Calculated properties

Task: estimate the r2SCAN+rVV10 result for the etch step (*Ge)GeH3 → *GeH + GeH2(g) (GeH2 leaving; once the site has reacted with 2 H2) on Si0.5Ge0.5(100)-(2×1), with one H on each dimer atom (1.22 nm² cell) (remark: may include the relief of strain in an etched pit; one random arrangement of the alloy).
Answer: ZPE correction to the reaction energy, separated products -0.15 eV

Task: estimate the r2SCAN+rVV10 result for the etch step (*Ge)SiCl3 + H(g) → *Ge• + SiHCl3(g) (H• breaking the last Si-Ge back bond, from the Si side) on Ge(111) capped by a monolayer of H, one on each topmost Ge (1.25 nm² supercell).
Answer: ΔZPE of reaction (separated reactants → separated products) 0.21 eV

Task: estimate the r2SCAN+rVV10 result for the reaction O-AlMe(OiPr)* + OH → O-Al(OH)(OiPr)* + Me (ligand's substitution by a radical; following O-H* + AlMe2(OiPr) → O-AlMe(OiPr)* + CH4; the grafted Al is bonded to one O and one OH of the surface) on hydroxylated (101) surface of α-cristobalite SiO<sub>2</sub>, 4.9 OH nm⁻², all single silanols (1.63 nm² supercell).
Answer: ΔZPE of reaction (separated reactants → separated products) -0.02 eV